Calculated properties

Compound	System	Functional	Remark	Result
amorphous In-Ga-Zn oxide (In:Ga:Zn = 4:2:3)	Zn atom (bonded to 4 O at 1.89 to 2.02 Å), defect-free, quenched sample 4	HSE06 on r2SCAN geometries	such values missed their lab check; a learned potential made the glass	⁶⁷Zn quadrupolar coupling constant C_Q -20.2 MHz
a-InGaZnO₄ at a low density of 4.75 g/cm³	Zn atom (bonded to 4 O; 2.31 Å from the defect) at an O vacancy holding one H (charge -1; as H on metal; the missing O was bonded to 1 In and 2 Ga; nearest metals Ga at 1.6 Å, Ga at 1.8 Å, In at 2.3 Å, Zn at 3.2 Å and Zn at 3.2 Å)	LAK on r2SCAN geometries	such values missed their lab check; a learned potential made the glass; metals trap two of the electrons, and in HSE06 such forms are almost never as stable as charge +1	⁶⁷Zn quadrupolar coupling constant C_Q 43.1 MHz
amorphous indium gallium zinc oxide with an atomic ratio of In:Ga:Zn = 2:1:1	Zn atom (bonded to 4 O; 3.44 Å from the defect) at an O vacancy holding one H (charge -1; as H on metal; the missing O was bonded to 1 Ga and 2 Zn; nearest metals Zn at 1.6 Å, Ga at 1.6 Å, Zn at 2.2 Å, Zn at 2.6 Å and In at 3.3 Å)	LAK on r2SCAN geometries	such values missed their lab check; a learned potential made the glass; the structure isn't a minimum in HSE06; it may ionize in a larger cell; metals trap two of the electrons, and in HSE06 such forms are almost never as stable as charge +1	⁶⁷Zn quadrupolar coupling constant C_Q -10.5 MHz
amorphous In-Ga-Zn oxide (In:Ga:Zn = 1:3:2)	Zn atom (bonded to 3 O; to 4 O without the defect; 1.45 Å from the defect) at an O vacancy (charge 0; the missing O was bonded to 1 In, 1 Ga and 2 Zn; nearest metals Ga at 1.4 Å, Zn at 1.4 Å, In at 2.5 Å, Zn at 2.7 Å and Zn at 3.4 Å)	LAK on r2SCAN geometries	such values missed their lab check; a learned potential made the glass	⁶⁷Zn quadrupolar coupling constant C_Q 12.8 MHz
amorphous indium gallium zinc oxide with an atomic ratio of In:Ga:Zn = 1:3:6	Zn atom (bonded to 4 O at 1.92 to 2.15 Å), pristine structure from quench run 4	r2SCAN meta-GGA	such values missed their lab check; a learned potential made the glass	⁶⁷Zn quadrupolar coupling constant C_Q 25.0 MHz; η (EFG) 0.67
amorphous gallium zinc oxide with an atomic Ga:Zn ratio of 1:5	Zn atom (bonded to 4 O; 3.78 Å from the defect) at interstitial H (charge -1; as H on metal; nearest metals Zn at 1.7 Å, Zn at 1.8 Å, Zn at 2.6 Å, Zn at 3.3 Å and Zn at 3.3 Å)	r2SCAN meta-GGA	such values missed their lab check; a learned potential made the glass; usually not the lowest form at this charge	⁶⁷Zn quadrupolar coupling constant C_Q 21.7 MHz; η (EFG) 0.30
amorphous indium gallium zinc oxide with an atomic ratio of In:Ga:Zn = 3:1:2	Zn atom (bonded to 4 O at 1.90 to 1.94 Å), pristine structure from quench run 5	HSE06 on r2SCAN geometries	such values missed their lab check; a learned potential made the glass	⁶⁷Zn quadrupolar coupling constant C_Q 13.6 MHz
amorphous indium gallium zinc oxide with an atomic ratio of In:Ga:Zn = 1:1:2	Zn atom (bonded to 4 O; 3.63 Å from the defect) at interstitial H (charge -1; as a hydroxyl; nearest metals Zn at 2.3 Å, Zn at 2.4 Å, In at 2.5 Å, Ga at 2.6 Å and Ga at 2.8 Å)	r2SCAN meta-GGA	such values missed their lab check; a learned potential made the glass; it may ionize in a larger cell; metals trap two of the electrons, and in HSE06 such forms are almost never as stable as charge +1; the sign means little, as η is near 1	⁶⁷Zn quadrupolar coupling constant C_Q -34.9 MHz; η (EFG) 0.90
amorphous In-Zn oxide (In:Zn = 1:5)	Zn atom (neighbours O at 1.92, 2.00 and 2.06 Å; H at 1.63 Å; nearest metal Zn at 2.58 Å; 1.63 Å from the defect) at an O vacancy holding one H (charge +1; as H on metal; the missing O was bonded to 4 Zn; nearest metals Zn at 1.9 Å, Zn at 2.0 Å, Zn at 2.0 Å, Zn at 2.8 Å and Zn at 3.1 Å)	HSE06 on r2SCAN geometries	such values missed their lab check; a learned potential made the glass	⁶⁷Zn quadrupolar coupling constant C_Q 18.2 MHz; η (EFG) 0.31
amorphous indium zinc oxide with an atomic In:Zn ratio of 2:1	Zn atom (bonded to 4 O; 3.74 Å from the defect) at an O vacancy (charge 0; the missing O was bonded to 3 In; nearest metals In at 1.6 Å, In at 2.0 Å, In at 2.3 Å, In at 3.6 Å and In at 3.6 Å)	r2SCAN meta-GGA	such values missed their lab check; a learned potential made the glass; it may ionize in a larger cell	⁶⁷Zn quadrupolar coupling constant C_Q -17.8 MHz; η (EFG) 0.60
amorphous indium gallium zinc oxide with an atomic ratio of In:Ga:Zn = 1:4:1	Zn atom (bonded to 4 O; 2.51 Å from the defect) at interstitial H (charge -1; as H on metal; nearest metals Ga at 1.6 Å, Zn at 2.5 Å, Ga at 2.7 Å, In at 2.9 Å and In at 3.3 Å)	HSE06 on r2SCAN geometries	such values missed their lab check; a learned potential made the glass; usually not the lowest form at this charge	⁶⁷Zn quadrupolar coupling constant C_Q -25.1 MHz
amorphous indium zinc oxide with an atomic In:Zn ratio of 1:1	Zn atom (bonded to 4 O; 3.80 Å from the defect) at interstitial H (charge -1; as H on metal; nearest metals In at 1.7 Å, In at 1.9 Å, In at 2.7 Å, In at 2.8 Å and In at 3.4 Å)	HSE06 on r2SCAN geometries	such values missed their lab check; a learned potential made the glass; usually not the lowest form at this charge; the sign means little, as η is near 1	⁶⁷Zn quadrupolar coupling constant C_Q -27.8 MHz
amorphous indium gallium zinc oxide with an atomic ratio of In:Ga:Zn = 1:1:4	Zn atom (bonded to 4 O at 1.92 to 2.08 Å), pristine structure from quench run 4	HSE06 on r2SCAN geometries	such values missed their lab check; a learned potential made the glass	⁶⁷Zn quadrupolar coupling constant C_Q 21.4 MHz
amorphous In-Ga-Zn oxide (In:Ga:Zn = 5:1:3)	Zn atom (bonded to 4 O at 1.91 to 2.21 Å), defect-free, quenched sample 1	HSE06 on r2SCAN geometries	such values missed their lab check; a learned potential made the glass	⁶⁷Zn quadrupolar coupling constant C_Q -27.9 MHz
amorphous indium gallium zinc oxide with an atomic ratio of In:Ga:Zn = 5:1:6	Zn atom (bonded to 5 O at 1.93 to 2.41 Å), pristine structure from quench run 4	r2SCAN meta-GGA	such values missed their lab check; a learned potential made the glass	⁶⁷Zn quadrupolar coupling constant C_Q -18.2 MHz; η (EFG) 0.60
amorphous indium zinc oxide with an atomic In:Zn ratio of 1:3	Zn atom (bonded to 4 O; 2.75 Å from the defect) at an O vacancy holding two H (charge +2; as one H on metal and a hydroxyl; the missing O was bonded to 3 In and 1 Zn; nearest metals Zn at 2.1 Å, In at 2.1 Å, In at 2.2 Å, In at 2.7 Å and Zn at 2.8 Å)	r2SCAN meta-GGA	such values missed their lab check; a learned potential made the glass	⁶⁷Zn quadrupolar coupling constant C_Q 16.4 MHz; η (EFG) 0.56